monoclinic ordered Sn0.25Ge0.75Se0.75Te0.25 [Pm], uniaxial [010] strain of +0.75% by rev-vdW-DF2 → me* 0.24 m_0
Cu4ClI3 [Cm], at 0.5 GPa by GFN1-xTB (tight binding) → me* 0.23 m_0
tetragonal ordered Li3OCl0.5Br0.5 [P4/mmm], +2% equibiaxial strain in (001), other strain components zero by DFT-PBEsol (remark: doubtful) → me* 0.43 m_0
trigonal ordered Mg0.25Cd0.5Zn0.25O [P3m1] by AM05 → me* 0.11 m_0
defect chalcopyrite Al2HgSe4, under an applied pressure of 2 GPa by DFT-PBEsol → me* 0.16 m_0
tetragonal ZnGeO2 [P4mm], under an applied pressure of 1 GPa by mBJ → me* 0.43 m_0
cubic SnTiCaPbO6 [F-43m] by DFT-PBE → me* 0.85 m_0
hexagonal WSeTe [P63mc], uniaxial [11-20] strain of +2% by optB88-vdW (remark: doubtful) → me* 0.56 m_0